First-principles data

melt-quenched amorphous InGaZnO4 (quench rate 3 K/ps), Zn atom (bonded to 4 O and 1 H; to 4 O without the defect; 1.77 Å from the defect) at an O vacancy holding one H (charge +1; as H on metal; the missing O was bonded to 1 In, 1 Ga and 2 Zn; nearest metals Zn at 1.7 Å, Zn at 1.8 Å, Ga at 2.1 Å, In at 3.0 Å and Zn at 3.2 Å) / DFT-r2SCAN (remark: not checked against measurements; a learned potential made the glass; includes a lasting rearrangement of the glass; without the cell's charged background, about 0.2 eV higher per unit of positive charge; with the core hole its sign may differ) / Zn 1s binding energy shift without final-state effects, relative to the Zn average in the defect-free film: 0.44 eV / Zn 1s binding energy shift in the initial-state approximation, relative to the same atom without the defect: 0.47 eV